Q: What does r²SCAN+rVV10//rev-vdW-DF2 give for ZnCl adsorbed on Ru(0001) precovered with 15.7 Zn per nm² (1.02 nm² cell) (remark: the same calculation in rev-vdW-DF2 missed its lab check on clean surfaces; an adsorbed state may be short-lived)?
A: The change in adsorption energy relative to the clean surface (positive = weaker binding) is 0.78 eV.

Task: estimate the r²SCAN+rVV10//rev-vdW-DF2 result for MoCp2Cl2 adsorbed on Mo(110) precovered with 9.1 O per nm² (slab area 1.75 × 10⁻¹⁴ cm² per cell) (remark: the same calculation in rev-vdW-DF2 missed its lab check on clean surfaces; an adsorbed state may be short-lived; it may split as it lands; it binds differently on the clean surface).
Answer: change in adsorption energy relative to the clean surface (positive = weaker binding) 0.74 eV